First-principles data

Task: estimate the r2SCAN+U result for K2BaV2P4O16 [#12].
Answer: volume increase of the Li-filled structure relative to the unfilled host 1.7 %, average open-circuit voltage (OCV) for Li insertion 3.18 V, decomposition energy after filling with lithium (negative if stable) 1 meV per atom, moles of Li atoms taken up per mole of host formula units 2 and mean lithium binding energy at interstitial sites 3.18 eV

Q: What does r2SCAN+U give for NiMoO9P2 [#62]?
A: The volume increase of the Li-filled structure relative to the unfilled host is 0.1 %, the average open-circuit voltage (OCV) for Li insertion is 4.36 V, the decomposition energy after filling with lithium (negative if stable) is 29 meV per atom, the moles of Li atoms taken up per mole of host formula units is 1 and the mean lithium binding energy at interstitial sites is 4.36 eV.